DFT results

With PBEsol, we obtain for orthorhombic PbZn₂CdSSe₃ (space group Pmm2) (remark: doubtful: the cell and its end members may not have kept one structure) a ΔE_mix vs. Pmm2 PbCd₃SSe₃ and Pmm2 PbZn₃SSe₃ of 10.67 meV/atom.